Calculated properties

- one Ca adatom on freestanding monolayer h-BN with a ring vacancy of six atoms whose 6 edge atoms each bear one H, at the transition state for passing through: r²SCAN+rVV10 distance from the sheet's mid-plane 0.00 Å, Bader charge of Ca 1.21 e, Hirshfeld moment of Ca 0.08 μB, net spin moment 0 μB, shortest Ca-H distance 2.10 Å, shortest Ca-B distance 2.39 Å
- Mo(NH$_{3}$)F* dissociation to MoF* + NH$_{3}$* on β-Mo$_{2}$N(001) (Mo/N termination): harmonic transition-state theory on optB88-vdW//rev-vdW-DF2 (remark: the same calculation in rev-vdW-DF2 missed its lab check on barriers; the program warned about an electronic state) log10 of the backward rate constant in s⁻¹ (300 °C, per site at unit coverages) 6.5
- trigonal Te (space group P3121), Si on Te's site: hybrid DFT (HSE06) distance from the Si atom to its nearest neighbour, Te (charge 0) 2.53 Å, displacement of the Si atom from the lattice site (charge 0) 0.80 Å, distance from the Si atom to its nearest neighbour, Te (charge -2) 2.65 Å, displacement of the Si atom from the lattice site (charge -2) 0.10 Å
- TiO$_{2}$ with a rutile-type crystal structure, (100) film strained 25% of the way to the lattice of WO2, space group Pnnm, the ideal rutile cell's axes, single domain at 0 K and fixed strain: r²SCAN+rVV10 with PBEsol's Born charges and ε∞ (remark: this method missed its lab check; undoped rutile TiO2 comes out much too soft) mean static permittivity 253, static permittivity normal to the film 200, static permittivity along a 200, static permittivity along b 270, static permittivity along c 289
- Y/Al co-doped CaTiO$_{3}$ perovskite (6 Y replacing Ca and 6 Al replacing Ti per 8 f.u.), one quasi-random cell, stress-free, space group Pm, pseudocubic axes a ≤ b ≤ c: DFT (LDA) (remark: the same calculation in PBEsol on the r2SCAN+rVV10 structure missed its lab check) optical permittivity along a 4.56, optical permittivity along b 4.60, optical permittivity along c 4.51
- MoOCl$_{4}$ adsorbed on Mo(110)-(2×1)-O with 0.5 ML O in threefold hollows, coverage 0.89 per nm², reacted: split into MoOCl3 (on Mo and O) and Cl (on Mo), 1 Mo-Cl bond opened: vdW-DF2 (remark: not checked against measurements; other products may be lower) reactive adsorption energy from the gas (negative if exothermic) -2.58 eV
- (Al, H) co-doped rutile TiO$_{2}$ (1 Ti-site Al and 1 interstitial H in 8 f.u.), lowest arrangement found, (001) film at +2% biaxial strain, space group P1, the ideal rutile cell's axes a ≤ b: r²SCAN+rVV10 (remark: not checked against measurements) lattice constant a 4.611 Å, lattice constant b 4.730 Å, lattice constant c 2.911 Å, volume per formula unit 31.74 Å³, largest deviation of a cell angle from 90° 0.8 degrees
- (2×2)-O_hcp/Ru(0001) at θ_O = 0.25, C atom (in C2H6Al; bonded to 3 H and Al, and to Ru of the surface) of reacted AlMe3 (split into C2H6Al (on O and Ru) and CH3 (on Ru)), coverage 0.99 per nm²: RPBE ΔSCF on r²SCAN+rVV10 geometries (remark: not checked against measurements; other products may be lower) core-level C 1s binding-energy shift (relative to C bonded to 3 H and Al in gaseous AlMe3, after adding the adsorbate-free surface's work function) -1.02 eV